Relaxed structures from a DFT study of a Ga vacancy near the interface of Al2SiO5 on GaN(0001)

They can include metastable forms and reference structures, such as a clean host or a free molecule. Learned potentials proposed many of the starting structures, and made any amorphous part.

A periodic cell (Al30Ga74H4N75O76Si15, charge +1, net moment 4 μB), relaxed in HSE06:
274
Lattice="11.4785 0 0 -0.4415 11.47 0 0.5053 -0.5656 23.5528" pbc="T T T"
N 3.588 0.924 0.034
N 0.993 10.133 0.039
N 0.468 1.664 0.067
N 2.694 3.963 0.096
N 8.072 5.553 0.082
N 10.283 7.847 0.068
N 7.236 8.603 0.051
N 9.377 10.87 0.076
Ga 8.459 0.725 0.49
Ga 5.393 1.494 0.476
Ga 7.572 3.733 0.54
Ga 3.637 7.534 0.524
Ga 10.679 3.011 0.628
Ga 4.516 4.517 0.562
Ga 1.41 5.305 0.609
Ga 9.872 6.007 0.606
Ga 6.694 6.825 0.621
Ga 5.849 9.833 0.555
Ga 2.817 10.545 0.569
Ga 2.242 2.19 0.675
Ga 0.584 8.331 0.653
Ga 8.934 9.08 0.72
Ga -0.336 11.372 0.7
N 8.475 0.689 2.48
N 5.409 1.448 2.46
N 7.599 3.741 2.515
N 4.521 4.498 2.536
N 3.615 7.557 2.532
N 5.845 9.882 2.529
N 2.754 10.606 2.535
N 2.297 2.19 2.628
N 10.687 2.987 2.579
N 1.418 5.301 2.564
N 9.824 6.04 2.57
N 6.722 6.811 2.583
N 0.56 8.333 2.591
N 8.945 9.1 2.639
N -0.345 11.372 2.621
Ga 3.658 0.913 3.126
Ga 5.836 3.228 3.146
Ga 2.752 4.006 3.121
Ga 6.72 0.186 3.16
Ga 0.524 1.7 3.191
Ga 8.91 2.469 3.163
Ga 11.14 4.77 3.2
Ga 8.044 5.527 3.174
Ga 4.947 6.288 3.159
Ga 1.883 7.063 3.223
Ga 10.271 7.817 3.225
Ga 7.154 8.594 3.197
Ga 4.08 9.335 3.165
Ga 1.004 10.113 3.222
Ga 9.351 10.896 3.216
N 6.734 0.179 5.13
N 3.823 0.743 5.059
N 0.294 1.626 5.114
N 8.912 2.467 5.129
N 5.836 3.231 5.118
N 2.801 4.238 5.056
N 8.045 5.527 5.139
N 4.954 6.295 5.128
N 4.074 9.339 5.139
N 11.135 4.767 5.157
N 1.864 7.073 5.177
N 10.264 7.831 5.177
N 7.154 8.596 5.154
N 0.987 10.117 5.181
N 9.362 10.883 5.168
Ga 8.493 0.69 5.796
Ga 5.444 1.473 5.799
Ga 10.647 3.024 5.811
Ga 7.597 3.747 5.767
Ga 4.561 4.518 5.793
Ga 1.386 5.306 5.816
Ga 9.805 6.047 5.777
Ga 6.714 6.807 5.766
Ga 3.644 7.557 5.796
Ga 0.544 8.338 5.828
Ga 8.916 9.093 5.795
Ga 5.83 9.865 5.787
Ga 2.738 10.564 5.845
Ga 11.126 11.325 5.858
N 8.498 0.689 7.745
N 5.383 1.464 7.733
N 10.686 2.984 7.746
N 7.592 3.734 7.721
N 4.505 4.51 7.73
N 1.425 5.278 7.748
N 9.829 6.037 7.72
N 6.703 6.797 7.716
N 3.641 7.558 7.742
N 8.925 9.092 7.748
N 5.821 9.869 7.741
N 11.563 -0.104 7.805
N 0.562 8.362 7.78
N 2.742 10.606 7.793
N 2.299 2.203 8.079
Ga 8.048 5.535 8.313
Ga 6.723 0.19 8.352
Ga 3.682 0.878 8.443
Ga 0.457 1.681 8.426
Ga 8.92 2.476 8.387
Ga 5.821 3.249 8.385
Ga 2.763 4.063 8.422
Ga 11.143 4.764 8.38
Ga 4.949 6.287 8.409
Ga 1.884 7.068 8.398
Ga 10.268 7.823 8.368
Ga 7.15 8.579 8.364
Ga 4.075 9.315 8.436
Ga 9.336 10.859 8.437
Ga 0.985 10.133 8.497
N 8.07 5.546 10.235
N 6.709 0.227 10.269
N 8.943 2.492 10.341
N 5.81 3.265 10.322
N 11.163 4.754 10.319
N 1.888 7.053 10.324
N 10.302 7.812 10.3
N 7.137 8.567 10.3
N 3.644 0.905 10.403
N 0.488 1.69 10.379
N 2.738 4.016 10.382
N 4.937 6.256 10.362
N 4.067 9.293 10.383
N 9.305 10.857 10.409
N 0.974 10.171 10.496
Ga 2.284 2.204 10.895
Ga 7.595 3.797 10.867
Ga 9.824 6.041 10.862
Ga 6.717 6.777 10.895
Ga 5.841 9.882 10.905
Ga 8.435 0.714 10.974
Ga 5.41 1.465 10.96
Ga 10.688 3.011 11.002
Ga 1.421 5.307 10.983
Ga 0.573 8.32 10.954
Ga 8.902 9.016 11.005
Ga 11.478 -0.069 11.07
Ga 4.502 4.511 11.069
Ga 3.631 7.516 11.117
Ga 2.812 10.578 11.135
H 9.014 8.65 12.487
O 6.017 10.36 12.607
O 7.573 3.83 12.71
O 9.79 5.674 12.7
O 6.845 6.402 12.676
O 8.348 1.089 12.835
O 5.458 1.823 12.81
O 2.231 2.092 12.75
O 0.952 8.186 12.752
O 11.085 0.38 12.91
O 11.102 3.161 12.892
O 4.157 4.156 12.927
O 1.171 5.454 12.873
O 3.553 7.056 12.885
O 3.3 10.421 12.893
Al 7.116 2.265 13.427
Al 0.615 1.782 13.528
Al 11.124 4.834 13.509
Al 8.195 5.432 13.515
Al 3.863 2.236 13.614
Al 2.154 6.639 13.806
Al 9.502 0.188 13.894
O 8.144 10.094 14.008
Si 6.458 10.08 14.093
Si 0.551 8.813 14.186
Al 6.355 7.041 14.28
Si 2.868 10.787 14.386
Si 4.281 4.758 14.459
O 10.493 8.872 14.47
O 1.335 10.193 14.451
O 3.452 0.886 14.638
O 8.126 7.033 14.615
O 5.946 8.648 14.602
O 5.563 5.597 14.838
Al 8.836 8.631 14.85
O 8.794 4.479 14.871
O 7.127 2.408 15.096
O 4.094 3.245 15.142
O 2.956 5.505 15.11
O 1.16 7.534 15.076
O 6.485 -0.287 15.163
O 0.789 1.732 15.197
O 11.205 5.256 15.279
O 9.726 0.767 15.465
O 3.56 10.282 15.842
Si 9.779 4.766 16.043
Al 0.108 6.765 16.439
O 8.616 9.235 16.415
Al 5.622 -0.375 16.649
Al 1.09 0.855 16.588
Si 6.691 2.441 16.59
O 5.327 1.521 16.845
Al 3.659 2.405 16.762
O 10.114 3.389 16.881
O 0.787 10.607 16.889
Al 9.502 1.351 17.019
O 1.768 3.52 16.994
Al 2.778 5.045 16.98
O 9.701 6.125 16.96
O 6.613 3.89 17.235
O 2.715 0.996 17.309
O 1.47 6.193 17.425
O 11.175 8.174 17.383
Al 2.668 10.649 17.39
O 7.793 1.616 17.542
Al 11.713 3.254 17.726
O 3.896 6.614 17.705
O 4.016 3.892 17.751
O 6.712 6.782 17.754
Si 8.152 9.701 17.831
O 6.542 10.133 17.767
O 11.312 1.399 17.888
Si 0.408 9.44 17.967
O 9.38 -0.281 18.227
Al 8.436 6.739 18.231
O 2.036 9.065 18.19
O 4.224 10.806 18.209
Si 5.321 6.899 18.536
Al 2.419 7.335 18.452
Al 5.566 4.086 18.603
O 8.454 8.447 18.819
O 11.324 4.098 19.197
Al 5.448 10.062 19.216
O 11.258 10.202 19.207
Al 10.759 0.151 19.252
O 8.837 5.314 19.272
O 4.967 8.304 19.291
Al 7.541 1.727 19.396
O 9.164 2.546 19.474
O 6.197 2.816 19.649
O 5.378 5.585 19.561
Si 9.76 4.093 19.673
O 7.104 0.076 19.972
O 2.071 6.967 20.054
O 10.688 0.903 20.903
O 5.354 10.023 21.079
O 1.745 -0.372 21.316
O 7.659 1.972 21.349
O 1.42 2.568 21.318
O 10.114 3.823 21.302
O 2.323 4.728 21.317
O 9.391 7.298 21.312
O 4.608 2.624 21.425
O 6.353 7.491 21.354
O 2.929 9.043 21.373
O 8.041 9.844 21.353
Al 9.433 2.145 21.524
Si 6.24 2.936 21.507
O 6.694 4.478 21.507
Al 5.665 5.872 21.505
O 0.299 6.034 21.481
Si 2.41 6.357 21.496
O 4.047 6.676 21.511
Al 4.611 8.431 21.516
O 0.23 8.65 21.459
Si 6.759 10.793 21.476
Al 0.459 4.234 21.557
Al 7.929 8.13 21.7
Al 0.831 0.992 21.757
Al 3.048 3.21 21.796
Si 1.519 9.589 21.816
Si 10.877 7.317 21.863
H 4.037 0.365 22.568
H 8.539 4.999 22.616
H 9.878 10.223 22.612
N 7.182 -0.346 23.251
N 9.464 1.931 23.426
N 6.318 2.691 23.416
N 2.314 6.526 23.372
N 11.687 4.174 23.508
N 5.475 5.717 23.533
N 4.633 8.736 23.492

A periodic cell (Al30Ga74H4N75O76Si15, net moment 3 μB), relaxed in HSE06:
274
Lattice="11.4785 0 0 -0.4415 11.47 0 0.5053 -0.5656 23.5528" pbc="T T T"
N 3.589 0.924 0.033
N 0.993 10.134 0.042
N 0.468 1.664 0.064
N 2.695 3.964 0.095
N 8.073 5.553 0.083
N 10.283 7.848 0.071
N 7.236 8.604 0.054
N 9.378 10.87 0.079
Ga 8.46 0.726 0.499
Ga 5.392 1.495 0.484
Ga 7.574 3.733 0.547
Ga 3.637 7.535 0.536
Ga 10.682 3.008 0.639
Ga 4.515 4.517 0.571
Ga 1.413 5.304 0.62
Ga 9.872 6.008 0.616
Ga 6.694 6.825 0.63
Ga 5.848 9.833 0.565
Ga 2.817 10.548 0.581
Ga 2.243 2.191 0.68
Ga 0.585 8.332 0.661
Ga 8.935 9.081 0.728
Ga -0.335 11.375 0.711
N 8.476 0.69 2.483
N 5.408 1.448 2.462
N 7.601 3.74 2.517
N 4.52 4.497 2.539
N 3.615 7.558 2.536
N 5.846 9.882 2.532
N 2.755 10.608 2.54
N 2.298 2.19 2.621
N 10.691 2.985 2.583
N 1.42 5.299 2.568
N 9.825 6.041 2.574
N 6.722 6.811 2.586
N 0.561 8.332 2.594
N 8.947 9.101 2.643
N -0.342 11.374 2.626
Ga 3.654 0.918 3.146
Ga 2.753 3.999 3.142
Ga 6.72 0.188 3.171
Ga 0.533 1.702 3.215
Ga 8.914 2.47 3.177
Ga 5.837 3.228 3.158
Ga 11.142 4.769 3.213
Ga 8.045 5.526 3.184
Ga 4.947 6.286 3.173
Ga 1.883 7.06 3.235
Ga 10.273 7.817 3.235
Ga 7.155 8.595 3.208
Ga 4.079 9.337 3.179
Ga 1.005 10.114 3.235
Ga 9.355 10.898 3.229
N 6.735 0.182 5.134
N 3.815 0.752 5.067
N 0.315 1.632 5.127
N 8.916 2.469 5.134
N 5.839 3.232 5.12
N 2.798 4.224 5.065
N 8.046 5.528 5.142
N 4.955 6.292 5.133
N 4.073 9.339 5.144
N 11.135 4.767 5.16
N 1.864 7.07 5.181
N 10.265 7.831 5.181
N 7.155 8.596 5.16
N 0.987 10.116 5.185
N 9.365 10.884 5.175
Ga 8.495 0.691 5.803
Ga 5.431 1.475 5.81
Ga 10.663 3.016 5.824
Ga 7.599 3.744 5.775
Ga 4.551 4.51 5.804
Ga 1.393 5.292 5.828
Ga 9.809 6.045 5.785
Ga 6.712 6.806 5.774
Ga 3.644 7.557 5.803
Ga 0.549 8.339 5.837
Ga 8.919 9.097 5.804
Ga 5.828 9.869 5.793
Ga 11.577 -0.131 5.87
Ga 2.737 10.579 5.855
N 8.496 0.687 7.749
N 5.388 1.462 7.736
N 7.596 3.733 7.725
N 4.506 4.511 7.734
N 9.828 6.039 7.725
N 6.702 6.798 7.722
N 3.643 7.561 7.746
N 5.824 9.869 7.745
N 11.562 -0.104 7.811
N 10.686 2.983 7.752
N 1.428 5.279 7.753
N 0.565 8.358 7.786
N 8.927 9.094 7.754
N 2.746 10.606 7.796
N 2.299 2.2 7.909
Ga 8.048 5.534 8.315
Ga 6.715 0.194 8.354
Ga 3.619 0.939 8.393
Ga 0.543 1.704 8.382
Ga 8.931 2.474 8.387
Ga 5.817 3.246 8.378
Ga 2.741 3.976 8.373
Ga 11.149 4.76 8.376
Ga 4.941 6.279 8.409
Ga 1.888 7.057 8.399
Ga 10.271 7.824 8.371
Ga 7.151 8.58 8.367
Ga 4.07 9.325 8.436
Ga 9.346 10.867 8.438
Ga 0.989 10.138 8.492
N 8.071 5.546 10.239
N 6.712 0.225 10.275
N 8.942 2.493 10.343
N 5.812 3.265 10.319
N 11.163 4.756 10.319
N 1.891 7.056 10.328
N 10.304 7.812 10.306
N 7.139 8.567 10.304
N 3.648 0.902 10.389
N 0.484 1.688 10.37
N 2.74 4.018 10.367
N 4.939 6.258 10.364
N 4.07 9.293 10.386
N 9.304 10.855 10.413
N 0.976 10.169 10.497
Ga 2.285 2.201 10.849
Ga 5.399 1.463 10.943
Ga 7.593 3.794 10.862
Ga 9.828 6.039 10.86
Ga 6.716 6.776 10.893
Ga 5.842 9.883 10.902
Ga 8.437 0.715 10.969
Ga 10.698 3.003 10.983
Ga 4.489 4.505 11.044
Ga 1.434 5.298 10.964
Ga 0.579 8.322 10.951
Ga 8.905 9.017 11.006
Ga 11.482 -0.06 11.053
Ga 3.635 7.519 11.115
Ga 2.818 10.594 11.118
H 9.013 8.646 12.49
O 6.012 10.34 12.613
O 2.234 2.092 12.73
O 7.572 3.831 12.71
O 9.79 5.673 12.704
O 6.847 6.408 12.679
O 8.344 1.089 12.837
O 5.456 1.823 12.803
O 0.957 8.183 12.76
O 11.084 0.377 12.909
O 11.101 3.162 12.89
O 4.16 4.161 12.92
O 1.177 5.458 12.866
O 3.56 7.069 12.891
O 3.295 10.432 12.889
Al 7.109 2.265 13.419
Al 0.622 1.783 13.505
Al 11.135 4.834 13.492
Al 8.193 5.431 13.509
Al 3.857 2.244 13.592
Al 2.15 6.652 13.791
Al 9.506 0.193 13.887
O 8.146 10.098 14.011
Si 6.461 10.078 14.097
Si 0.554 8.817 14.189
Al 6.358 7.043 14.28
Si 4.278 4.764 14.447
Si 2.868 10.799 14.379
O 10.497 8.875 14.482
O 1.336 10.198 14.456
O 3.454 0.898 14.64
O 8.13 7.037 14.617
O 5.956 8.649 14.625
O 5.557 5.604 14.84
Al 8.836 8.635 14.845
O 8.762 4.487 14.884
O 7.122 2.402 15.091
O 4.092 3.251 15.134
O 2.952 5.509 15.104
O 1.161 7.537 15.081
O 6.487 -0.287 15.166
O 0.787 1.725 15.18
O 11.194 5.255 15.269
O 9.725 0.76 15.467
O 3.559 10.29 15.839
Si 9.77 4.766 16.034
Al 0.106 6.762 16.433
O 8.619 9.235 16.416
Al 5.616 -0.375 16.645
Al 1.082 0.846 16.57
Si 6.684 2.438 16.584
Al 3.65 2.4 16.738
O 5.32 1.518 16.841
O 10.107 3.382 16.865
O 0.781 10.6 16.889
Al 9.497 1.36 17.012
O 1.763 3.518 16.971
Al 2.775 5.041 16.963
O 9.703 6.12 16.962
O 6.603 3.886 17.233
O 2.705 0.993 17.301
O 1.469 6.188 17.421
O 11.175 8.164 17.393
Al 2.664 10.648 17.386
O 7.787 1.616 17.54
Al 11.71 3.25 17.704
O 4.005 3.884 17.745
O 3.895 6.612 17.702
O 6.713 6.777 17.757
Si 8.152 9.701 17.831
O 6.541 10.132 17.77
O 11.31 1.396 17.878
Si 0.406 9.435 17.969
O 9.375 -0.281 18.23
Al 8.437 6.736 18.23
O 2.035 9.061 18.189
O 4.22 10.804 18.209
Al 2.416 7.328 18.449
Si 5.319 6.895 18.535
Al 5.553 4.079 18.599
O 8.454 8.445 18.817
Al 10.758 0.154 19.246
O 11.322 4.097 19.17
Al 5.445 10.057 19.215
O 11.255 10.203 19.206
O 8.84 5.313 19.273
O 4.968 8.301 19.286
Al 7.54 1.73 19.396
O 9.166 2.546 19.464
O 6.196 2.816 19.648
O 5.372 5.579 19.558
Si 9.767 4.09 19.664
O 7.101 0.08 19.978
O 2.07 6.964 20.053
O 10.69 0.904 20.899
O 5.352 10.02 21.078
O 1.744 -0.374 21.314
O 7.664 1.981 21.346
O 1.421 2.569 21.32
O 10.126 3.818 21.293
O 2.322 4.728 21.319
O 9.391 7.3 21.315
O 4.609 2.628 21.423
O 6.352 7.49 21.355
O 2.927 9.041 21.374
O 8.037 9.841 21.352
Al 9.437 2.146 21.528
Si 6.242 2.939 21.511
O 6.694 4.481 21.505
Al 5.663 5.872 21.511
O 0.296 6.033 21.482
Si 2.41 6.359 21.499
O 4.047 6.677 21.51
Al 4.609 8.432 21.527
O 0.231 8.648 21.461
Si 6.757 10.792 21.479
Al 0.462 4.235 21.576
Al 7.928 8.129 21.707
Al 0.832 0.992 21.759
Al 3.049 3.211 21.8
Si 1.518 9.589 21.822
Si 10.876 7.317 21.869
H 4.039 0.362 22.567
H 8.539 5.001 22.618
H 9.881 10.224 22.615
N 7.181 -0.345 23.251
N 9.466 1.932 23.427
N 6.318 2.691 23.414
N 2.314 6.527 23.373
N 11.688 4.174 23.514
N 5.474 5.718 23.533
N 4.633 8.737 23.495

A periodic cell (Al30Ga74H4N75O76Si15, net moment 1 μB), relaxed in HSE06:
274
Lattice="11.4785 0 0 -0.4415 11.47 0 0.5053 -0.5656 23.5528" pbc="T T T"
N 3.589 0.924 0.031
N 0.991 10.137 0.043
N 0.47 1.663 0.059
N 2.696 3.964 0.096
N 8.075 5.551 0.084
N 10.283 7.846 0.072
N 7.238 8.603 0.056
N 9.383 10.872 0.083
Ga 8.465 0.726 0.503
Ga 5.392 1.495 0.483
Ga 3.637 7.534 0.539
Ga 7.578 3.73 0.551
Ga 4.515 4.515 0.571
Ga 1.414 5.303 0.623
Ga 9.874 6.005 0.62
Ga 6.696 6.824 0.631
Ga 5.85 9.833 0.566
Ga 2.815 10.55 0.582
Ga 2.239 2.189 0.688
Ga 10.691 3.001 0.657
Ga 0.584 8.335 0.662
Ga 8.938 9.084 0.731
Ga -0.33 11.385 0.728
N 8.478 0.689 2.485
N 5.411 1.446 2.461
N 7.604 3.738 2.519
N 4.522 4.497 2.539
N 3.615 7.557 2.538
N 5.846 9.882 2.533
N 2.756 10.606 2.539
N 2.3 2.188 2.615
N 10.7 2.979 2.593
N 1.421 5.299 2.57
N 9.825 6.039 2.575
N 6.723 6.81 2.587
N 0.561 8.331 2.594
N 8.948 9.102 2.645
N -0.336 11.381 2.636
Ga 3.649 0.921 3.138
Ga 2.75 3.991 3.135
Ga 6.723 0.189 3.167
Ga 8.926 2.468 3.183
Ga 5.839 3.226 3.153
Ga 11.141 4.761 3.215
Ga 8.046 5.524 3.182
Ga 4.946 6.285 3.168
Ga 1.88 7.059 3.233
Ga 10.272 7.816 3.234
Ga 7.158 8.595 3.207
Ga 4.078 9.338 3.174
Ga 1.001 10.118 3.236
Ga 9.364 10.902 3.236
Ga 0.544 1.702 3.324
N 6.733 0.18 5.134
N 3.821 0.749 5.061
N 8.914 2.472 5.138
N 5.838 3.233 5.122
N 2.8 4.234 5.059
N 8.041 5.527 5.143
N 4.952 6.293 5.133
N 4.071 9.338 5.144
N 0.493 1.684 5.202
N 11.127 4.762 5.163
N 1.858 7.071 5.183
N 10.259 7.825 5.183
N 7.152 8.595 5.16
N 0.979 10.115 5.185
N 9.363 10.876 5.178
Ga 11.591 -0.044 5.82
Ga 8.505 0.693 5.788
Ga 5.438 1.474 5.797
Ga 10.724 2.951 5.781
Ga 7.609 3.739 5.766
Ga 4.556 4.513 5.791
Ga 1.379 5.291 5.809
Ga 9.808 6.034 5.777
Ga 6.712 6.807 5.766
Ga 3.637 7.556 5.794
Ga 0.538 8.349 5.826
Ga 8.922 9.102 5.794
Ga 5.827 9.867 5.785
Ga 2.725 10.576 5.834
N 8.494 0.687 7.745
N 5.383 1.463 7.733
N 10.68 2.982 7.746
N 7.588 3.735 7.724
N 4.503 4.51 7.731
N 1.422 5.278 7.747
N 9.824 6.037 7.723
N 6.699 6.797 7.72
N 3.638 7.557 7.743
N 5.818 9.869 7.743
N 11.557 -0.106 7.802
N 0.559 8.359 7.783
N 8.921 9.089 7.752
N 2.74 10.605 7.79
N 2.3 2.203 8.081
Ga 6.723 0.19 8.346
Ga 8.045 5.534 8.309
Ga 3.675 0.88 8.429
Ga 0.461 1.681 8.395
Ga 8.924 2.476 8.373
Ga 5.819 3.248 8.378
Ga 2.756 4.058 8.408
Ga 11.138 4.754 8.364
Ga 4.946 6.286 8.403
Ga 1.878 7.066 8.39
Ga 10.265 7.822 8.363
Ga 7.149 8.58 8.36
Ga 4.068 9.317 8.428
Ga 9.342 10.861 8.422
Ga 0.975 10.139 8.479
N 8.067 5.546 10.236
N 6.706 0.225 10.269
N 8.939 2.491 10.337
N 5.807 3.264 10.32
N 11.16 4.754 10.314
N 1.887 7.053 10.321
N 10.3 7.811 10.301
N 7.133 8.567 10.3
N 3.642 0.904 10.398
N 0.486 1.689 10.372
N 2.736 4.015 10.376
N 4.935 6.256 10.361
N 4.064 9.293 10.381
N 9.301 10.856 10.407
N 0.972 10.17 10.493
Ga 2.279 2.202 10.881
Ga 7.594 3.794 10.858
Ga 9.823 6.04 10.853
Ga 6.714 6.777 10.889
Ga 0.573 8.321 10.945
Ga 5.838 9.882 10.898
Ga 8.434 0.715 10.963
Ga 5.406 1.464 10.951
Ga 10.689 3.007 10.984
Ga 1.42 5.305 10.968
Ga 8.901 9.016 11
Ga 11.476 -0.067 11.055
Ga 4.497 4.508 11.056
Ga 3.63 7.517 11.11
Ga 2.808 10.58 11.123
H 9.005 8.643 12.484
O 6.004 10.348 12.608
O 2.229 2.093 12.745
O 7.568 3.831 12.706
O 9.787 5.673 12.697
O 6.842 6.405 12.675
O 8.34 1.09 12.832
O 5.453 1.823 12.806
O 0.953 8.182 12.753
O 11.079 0.379 12.906
O 11.098 3.161 12.888
O 4.155 4.159 12.921
O 1.173 5.455 12.865
O 3.553 7.064 12.884
O 3.292 10.43 12.888
Al 7.109 2.266 13.42
Al 0.611 1.781 13.516
Al 11.128 4.834 13.493
Al 8.191 5.432 13.505
Al 3.858 2.239 13.605
Al 2.148 6.647 13.793
Al 9.498 0.192 13.886
O 8.139 10.098 14.003
Si 6.453 10.079 14.092
Si 0.549 8.814 14.183
Al 6.355 7.042 14.277
O 1.332 10.194 14.45
Si 2.865 10.793 14.381
Si 4.276 4.762 14.45
O 10.491 8.877 14.469
O 3.449 0.891 14.639
O 8.126 7.037 14.612
O 5.948 8.648 14.611
O 5.557 5.601 14.836
Al 8.832 8.636 14.841
O 8.769 4.486 14.873
O 7.116 2.404 15.091
O 4.089 3.249 15.137
O 2.952 5.51 15.103
O 1.154 7.534 15.075
O 6.479 -0.289 15.162
O 0.784 1.722 15.188
O 11.197 5.251 15.268
O 9.717 0.764 15.462
O 3.556 10.284 15.839
Si 9.771 4.762 16.031
Al 0.105 6.759 16.435
O 8.616 9.243 16.407
Al 5.617 -0.373 16.648
Al 1.081 0.839 16.576
Si 6.68 2.438 16.585
O 5.315 1.52 16.84
Al 3.642 2.406 16.752
O 10.109 3.376 16.853
O 0.783 10.595 16.884
Al 9.494 1.359 17.013
O 1.773 3.515 16.969
Al 2.78 5.045 16.971
O 9.702 6.117 16.956
O 6.602 3.887 17.231
O 2.704 0.989 17.303
O 1.47 6.189 17.42
O 11.172 8.165 17.386
Al 2.665 10.644 17.388
O 7.782 1.612 17.537
Al 11.713 3.246 17.695
O 3.894 6.608 17.699
O 6.714 6.774 17.75
O 4.008 3.887 17.751
Si 8.152 9.702 17.826
O 6.542 10.135 17.768
O 11.312 1.394 17.875
Si 0.404 9.432 17.968
O 9.376 -0.28 18.226
Al 8.437 6.732 18.23
O 2.033 9.059 18.19
O 4.221 10.803 18.208
Si 5.322 6.894 18.531
Al 2.419 7.328 18.453
Al 5.559 4.08 18.604
O 8.457 8.443 18.806
Al 10.756 0.154 19.249
O 11.321 4.101 19.151
Al 5.447 10.056 19.216
O 11.251 10.202 19.201
O 8.841 5.308 19.269
O 4.969 8.302 19.273
Al 7.545 1.73 19.399
O 9.172 2.542 19.447
O 6.2 2.815 19.646
O 5.375 5.582 19.556
Si 9.772 4.085 19.656
O 7.103 0.08 19.98
O 2.071 6.961 20.054
O 10.691 0.904 20.899
O 5.352 10.017 21.076
O 1.743 -0.376 21.306
O 7.673 1.989 21.342
O 1.424 2.569 21.317
O 10.134 3.813 21.284
O 2.324 4.728 21.322
O 9.392 7.299 21.313
O 8.037 9.837 21.347
O 4.613 2.632 21.421
O 6.352 7.493 21.355
O 2.926 9.04 21.375
Al 9.444 2.144 21.539
Si 6.246 2.942 21.515
O 6.695 4.485 21.503
Al 5.663 5.875 21.516
O 0.297 6.031 21.484
Si 2.41 6.358 21.502
O 4.047 6.679 21.509
Al 4.607 8.434 21.538
O 0.231 8.646 21.46
Si 6.758 10.788 21.48
Al 0.465 4.233 21.588
Al 7.929 8.126 21.712
Al 0.835 0.991 21.76
Al 3.051 3.21 21.803
Si 1.517 9.59 21.824
Si 10.876 7.316 21.871
H 4.039 0.361 22.565
H 8.54 4.999 22.618
H 9.893 10.227 22.62
N 7.184 -0.346 23.25
N 9.472 1.931 23.432
N 6.322 2.691 23.413
N 2.314 6.528 23.375
N 11.689 4.17 23.519
N 5.475 5.718 23.535
N 4.633 8.737 23.499
